According to DFT-r2SCAN, MnRuAs (manganese ruthenium arsenide) [P$\bar{6}$2m] has a Ru quadrupolar coupling constant C$_{Q}$ (absolute value) of 5.75 MHz and a max. NQR freq. (Ru) of 1.59 MHz.
At the DFT-r2SCAN level, SrMgZn$_{2}$F$_{8}$ (strontium magnesium zinc fluoride) [Cmmm] shows a Mg quadrupolar coupling constant C$_{Q}$ (absolute value) of 4.66 MHz, a max. NQR freq. (Mg) of 1.33 MHz, an EFG V$_{zz}$ (Zn) of 4.34 ×10²¹ V/m², a Zn-site field-gradient asymmetry parameter of 0.98, a Zn quadrupolar coupling constant C$_{Q}$ (absolute value) of 12.8 MHz and a max. NQR freq. (Zn) of 3.40 MHz.
According to r2SCAN+rVV10, La$_{2}$MnSb$_{4}$ (lanthanum manganese antimonide) [P$\bar{4}$m2] has a Mn quadrupolar coupling constant C$_{Q}$ (absolute value) of 12.6 MHz and a max. NQR freq. (Mn) of 3.79 MHz.
According to r2SCAN+rVV10, Cs4InAsCl12 [P4/mmm] has an In quadrupolar coupling constant C$_{Q}$ (absolute value) of 39.6 MHz, a max. NQR freq. (In) of 6.60 MHz, an EFG V$_{zz}$ (As) of -1.11 ×10²¹ V/m², an As-site field-gradient asymmetry parameter of 0.00, an As quadrupolar coupling constant C$_{Q}$ (absolute value) of 8.38 MHz and a max. NQR freq. (As) of 4.19 MHz.